Computed values

1. yttrium tungsten nitride YWN3 [#26]: RS-DDH calculated E_g 2.27 eV